We ran r²SCAN on As₄Ir₃RuSc₂ [C222, No. 21] and found that its density of states within about 0.4 eV of the Fermi level is 0.495 states/eV per atom.

When MoPd₃Pt₃ [P6₃/m, No. 176] is calculated with r2SCAN+rVV10, the energy of formation is -0.2 eV/atom.